{"compound": "low-density amorphous InGaZnO4 (4.75 g/cm³)", "system": "O atom (bonded to 2 In and 2 Zn; 3.58 Å from the defect) at interstitial H (charge -1; as a hydroxyl; nearest metals Zn at 2.5 Å, In at 2.6 Å, Zn at 2.6 Å, In at 3.0 Å and Zn at 3.0 Å)", "method": "r2SCAN meta-GGA", "remark": "such values missed their lab check; a learned potential made the glass; it may ionize in a larger cell; metals trap two of the electrons, and in HSE06 such forms are almost never as stable as charge +1", "¹⁷O C_Q [MHz]": 3.06, "asymmetry ηQ of the quadrupole coupling tensor": 0.41}